Compound	Space group	Case	Method	Result
FeO4	I-42m, tetragonal	-	r2SCAN+D3(BJ)	bulk modulus 17 GPa
Rb2Au2SeS5	C2, monoclinic	-	HSE	mean distance from the Rb site to its first shell of neighbours 3.578 Å
C8H8N4O2	P21/c, monoclinic	at 1 gigapascals	r2SCAN+D3(BJ)	calculated band gap 4.58 eV
Cu2Te	Cmcm	-2% biaxial strain in the (010) plane	rVV10	volume 20.0 Å³ per atom